Crystal; Symmetry; System; Theory; Formation energy [eV per atom]
FeCo6Al5; No. 65; -; DFT (r2SCAN); -0.5
GaN0.067Sb0.933; No. 216; random-alloy phase; r2SCAN+rVV10; -0.2
RhAt3; No. 12; -; r2SCAN+rVV10; -0.2
Sr2.25Ba0.75GeO; No. 62; random-alloy phase; r2SCAN+rVV10; -1.6
LiV2O4; Fd-3m; -; DFT (r2SCAN); -2.6
OsOBrCl; No. 44; -; r2SCAN+rVV10; -0.7
Sr6YMn0.5Sc0.5(BO3)6; No. 2; random-alloy phase; r2SCAN+U; -3.2
MnSnSb2O8; No. 65; -; DFT (r2SCAN); -1.7
Li2TaNbO6; No. 99; -; DFT (r2SCAN); -2.8
V3Si0.75Sn0.25; Pm-3n; random alloy; DFT (r2SCAN); -0.4
AgSn2Te4; No. 166; -; r2SCAN+rVV10; -0.2
BiAuS2; No. 6; -; r2SCAN+rVV10; -0.2